Computed values

rev-vdW-DF2 run on single sulfur vacancy in a freestanding 2H-MoS2 monolayer at a biaxial tensile strain of 2% finished: most stable charge state for EF at midgap = 0.00 e
dielectric-dependent range-separated hybrid r2SCAN run on Ag_Pt in free-standing monolayer 1T-PtSe2 finished: most stable charge state for EF at midgap = 0.00 e, upper limit of the stable charge-state range = 1 e, minimum stable defect charge q_min = -1 e
r2SCAN+rVV10 run on adsorbed Cl atom (Cl_ad) on free-standing monolayer 1T-ZrSe2 finished: most stable charge state for EF at midgap = -1 e
dielectric-dependent range-separated hybrid r2SCAN run on interstitial S inside the layer in free-standing monolayer WS2 (2H) under 2% biaxial tension finished: most stable charge state for EF at midgap = 0.00 e, upper limit of the stable charge-state range = 1 e, minimum stable defect charge q_min = 0.00 e